DFT results

At the r²SCAN with HSE06 band edges level, the 3C-SiC (100)–Tl interface (remark: this method failed its lab check) shows an n-type SBH of 0.60 eV and a p-type SBH of 1.62 eV.
According to r²SCAN+rVV10 with HSE06 band edges, ScAuSn (100) on Ca$_4$P$_2$O (001) has a valence band lineup (ScAuSn measured from Ca$_4$P$_2$O) of 2.14 eV and a conduction band lineup (ScAuSn measured from Ca$_4$P$_2$O) of 0.26 eV.
According to r²SCAN+rVV10 with dielectric-dependent hybrid r²SCAN band edges, I-42d CuGaSe2(110) on F-43m AlP(110) (remark: this method missed its lab check) has a conduction band lineup (CuGaSe$_2$ measured from AlP) of -0.39 eV.
According to r²SCAN with HSE06 band edges, the InGaP$_2$ (110)–Pb interface (remark: this method failed a lab check: a barrier's change between two contacts on one III–V crystal; this method failed a lab check: a barrier's change between two nitrides or other such compounds on Si or Ge) has an n-type SBH of 1.05 eV and a p-type SBH of 0.68 eV.
According to HSE06 with r²SCAN's spin-orbit shift, a BiOBr/MoSi$_2$N$_4$ van der Waals heterostructure has a calculated energy gap of MoSi$_2$N$_4$ of 2.396 eV and a calculated energy gap of BiOBr of 3.083 eV.
According to r²SCAN with HSE06 band edges, crystalline W$_3$Ta on amorphous HfO$_2$ (remark: a learned potential made the glass; doubtful) has a p-type SBH of 4.01 eV.
At the HSE06 + spin-orbit coupling level, a Mg$_{0.0625}$Cd$_{0.9375}$Se/ZnTe heterostructure on ZnTe(001) shows a conduction band lineup (ZnTe measured from Mg0.0625Cd0.9375Se) of 1.316 eV, a valence band lineup (Mg0.0625Cd0.9375Se measured from ZnTe) of -0.826 eV, a calculated energy gap of Mg0.0625Cd0.9375Se of 1.499 eV and a calculated energy gap of ZnTe of 1.989 eV.
According to r²SCAN+rVV10, I-42d CdSnAs2(110) on I-42d AgAlTe2(110) (remark: not checked against measurements) has a valence band lineup (CdSnAs$_2$ measured from AgAlTe$_2$) of 0.12 eV and a conduction band lineup (CdSnAs$_2$ measured from AgAlTe$_2$) of -1.46 eV.
At the HSE06 + spin-orbit coupling level, a MgS/Ga$_{0.6875}$In$_{0.3125}$P heterostructure on GaAs(110) (remark: this method failed a lab check: barrier for electrons) shows a conduction band lineup (Ga0.6875In0.3125P measured from MgS) of -0.402 eV.
At the r²SCAN level, Ni2B on 4H-SiC(000-1) shows an interfacial energy γ of 1.58 J/m².
According to r²SCAN+rVV10, F-43m InSb(111)A on I41/amd NbBO4(110) has a work of separation W$_{sep}$ of 0.40 J/m², a shortest film–substrate distance of 2.41 Å and an interface dipole (ID) of -0.93 eV.
At the r²SCAN+rVV10 level, TaVO$_5$ (101) on a tetragonal GeO$_2$ (100) substrate shows a work of separation W$_{sep}$ of 0.54 J/m², a shortest film–substrate distance of 1.95 Å and an interface dipole (ID) of -0.73 eV.
At the r²SCAN level, the GaAs (110)–NbRh$_3$ interface shows an interfacial energy γ of 0.61 J/m².
According to r²SCAN, Sb in Ru at 500 K has a free energy of grain boundary segregation of -0.742 eV, a segregation energy at the most favourable site of -1.065 eV and a volume change per solute atom of 5.921 Å³.
According to r²SCAN with HSE06 band edges, the BeTe (001)–ScGe interface (remark: this method failed its lab check) has an n-type SBH of 1.08 eV and a p-type SBH of 1.33 eV.
At the HSE06 + spin-orbit coupling level, an In$_{0.1875}$Al$_{0.5}$Ga$_{0.3125}$P/Al$_{0.3125}$Ga$_{0.6875}$As$_{0.625}$P$_{0.375}$ heterostructure on Al$_{0.625}$Ga$_{0.375}$P(001) shows a conduction band lineup (Al$_{0.3125}$Ga$_{0.6875}$As$_{0.625}$P$_{0.375}$ measured from In$_{0.1875}$Al$_{0.5}$Ga$_{0.3125}$P) of 0.199 eV, a valence band lineup (In$_{0.1875}$Al$_{0.5}$Ga$_{0.3125}$P measured from Al$_{0.3125}$Ga$_{0.6875}$As$_{0.625}$P$_{0.375}$) of -0.517 eV, a calculated energy gap of In$_{0.1875}$Al$_{0.5}$Ga$_{0.3125}$P of 2.106 eV and a calculated energy gap of Al$_{0.3125}$Ga$_{0.6875}$As$_{0.625}$P$_{0.375}$ of 1.788 eV.
According to r²SCAN+rVV10, F-43m CdS(110) on I-42d CdSnAs2(110) has an ideal work of separation of 1.15 J/m², a shortest cross-interface distance d$_{min}$ of 2.54 Å and an interfacial dipole step Δ$_{dip}$ of 0.22 eV.
According to a dielectric-dependent hybrid + spin-orbit coupling, a Pb$_{0.5}$Ca$_{0.5}$TiO$_3$/KTaO$_3$ heterostructure on SrTiO$_3$(001) has a valence band lineup (Pb0.5Ca0.5TiO3 measured from KTaO3) of 1.634 eV, a calculated energy gap of Pb0.5Ca0.5TiO3 of 2.259 eV and a calculated energy gap of KTaO$_3$ of 3.854 eV.
According to r²SCAN+rVV10, W(110) on PbF2(111) (fluorite structure) has an interfacial spacing d of 2.11 Å.
According to r²SCAN+rVV10, Mg$_2$SiO$_4$ (100) covered by TiN (001) (remark: this method failed a lab check: a work of adhesion's change between two substrates) has a work of separation W$_{sep}$ of 1.32 J/m², a work of adhesion (capped at twice the metal surface energy) of 1.32 J/m² and an equilibrium contact angle of 105 deg.
At the r²SCAN+rVV10 with HSE06 band edges level, R-3m HgIn(01-12) on R-3c Ba3W2O9(01-12) (remark: this method failed a lab check: a barrier's change between two metals on one substrate) shows an n-type SBH of 1.14 eV and a p-type SBH of 3.78 eV.
According to r²SCAN+rVV10, a two-layer La$_2$GeI$_2$ slab (remark: this method failed a lab check: normal stiffness) has a normal traction–separation stiffness of 29.2 GPa/nm.
According to r²SCAN, N replacing As or P at the interface of In$_{0.5}$Ga$_{0.5}$As grown on InP(001) (0.72×10¹⁴ per cm²) has a ΔE$_{seg}$ (InP bulk → interface) of -0.01 eV, a ΔE$_{seg}$ (In$_{0.5}$Ga$_{0.5}$As bulk → interface) of -0.09 eV and a shift of the VBO and CBO (In$_{0.5}$Ga$_{0.5}$As − InP) of -0.01 eV.
According to r²SCAN+rVV10, LiTl (100) on a CdGeAs$_2$ (110) substrate has a shortest film–substrate distance of 2.50 Å and an interface dipole (ID) of -1.90 eV.